GeSi5 (space group Imm2), at 4 GPa
functional: Tersoff (force field)
volume per atom: 19.7 Å³ per atom

Ag3LiO6Rh2 (space group C2/m), +3% uniaxial deformation along [001]
functional: MACE-MPA-0 (machine-learned potential)
volume per atom: 13.0 Å³ per atom